Formula & Space group & Case & Theory & Remark & Result \\
\hline
H/4H-SiC(11$\bar{2}$0) at 18.6 H per nm², starting from the bare surface & - & reaction 1/2 H2(g) → H(surface), simulation cell with a 1.07 nm² cross-section parallel to the surface & RPBE//r2SCAN+rVV10 & r2SCAN+rVV10 missed its lab check on metals; a rebuilt layer, which a real surface needn't reach & mean reaction energy (from zero up to this coverage) -0.85 eV; mean reaction energy (from 14.9 per nm² up to this coverage) 0.18 eV \\
Ru(C6H6)(chd) adsorbed on Al-terminated RuAl(100) precovered with 1.9 CH3CH(CH2)CH3 per nm² & - & 1.61 nm² cell, chd: 1,3-cyclohexadiene & r2SCAN+rVV10//rev-vdW-DF2 & the same calculation in rev-vdW-DF2 missed its lab check on clean surfaces & adsorption energy (negative if bound) -0.67 eV \\
gas-phase ligand exchange SnCl2 + SiH3N(CH3)2 → Sn(N(CH3)2)Cl + SiH3Cl & - & - & r2SCAN-D4//ωB97X-D3(BJ) & not checked against measurements & reaction enthalpy at 298 K 26.6 kJ/mol \\
H-saturated Si$_{0.5}$Ge$_{0.5}$(100)-(2×1) with one H per dimerized surface atom & - & band of the N-C stretch of CH3 bonded to N (mixed with the C-C stretch of CH3 bonded to C; 3 modes per cell) at the reacting site after the step Si-H* + Hf(NEtMe)4 → Si-Hf(NEtMe)3* + HNEtMe, cell covering 1.2 square nanometres & r2SCAN+rVV10 & one random arrangement of the alloy; the product may have lower forms & harmonic wavenumber (intensity-weighted mean) 990 cm-1 \\
Sc/H co-substituted polar orthorhombic HfO$_{2}$, Sc at 6.25% of the cation sublattice and H at 3.12% of the anion sublattice & - & 0 GPa, one Hf$_{30}$Sc$_{2}$O$_{62}$H$_{2}$ quasirandom supercell, spatially uniform +P to −P switching, tetragonal pathway & HSE06 on r2SCAN+rVV10 geometries & not checked against measurements & switching barrier 74.6 meV per formula unit \\
zirconium(IV) silicate (ZrSiO$_{4}$) & I4$_{1}$/amd, #141 & ruthenium atom occupying a silicon lattice site (RuSi) & DFT-HSE06 & less sure for a partly filled d or f shell; the host's gap may be too narrow & transition level above valence band (-1/-2) 5.11 eV; transition level below conduction band (-1/-2) 1.35 eV; transition level above valence band (-2/-3) 5.36 eV; transition level below conduction band (-2/-3) 1.09 eV \\
a-GaZnO (Ga:Zn = 1:2) & - & O atom (bonded to 1 Ga and 3 Zn; 3.35 Å from the defect) at interstitial H (charge -1; as H on metal; nearest metals Zn at 1.6 Å, Zn at 1.7 Å, Zn at 2.0 Å, Zn at 2.7 Å and Zn at 3.4 Å) & DFT-r2SCAN & not checked against measurements; a learned potential made the glass; usually not the lowest form at this charge; without the cell's charged background, about 0.2 eV higher per unit of positive charge; with the core hole its sign may differ & initial-state O 1s binding-energy shift (relative to its element's mean in the defect-free film) -0.61 eV; initial-state O 1s binding-energy shift (relative to the same atom without the defect) 0.05 eV \\
B at the Σ17 (410)[001] symmetric tilt grain boundary in fcc Cu & - & most stable interstitial site, one solute atom per 0.79 nm² & DFT-r2SCAN & this method missed its lab check & segregation energy from an interstitial site in bulk Cu (negative if bound) -1.56 eV \\